Simulation summary

Co8AgPd in C2/m
functional: PBEsol
alloy formation enthalpy from the Immm parent compounds Co4Pd and Co4Ag: 4.935 meV atom⁻¹
Poisson's ratio ν_H in the Hill approximation: 0.311
polycrystalline longitudinal elastic wave velocity v_l: 5.770 km s⁻¹
polycrystalline shear wave velocity: 3.022 km s⁻¹
elastic Debye temperature θ_D: 445.0 K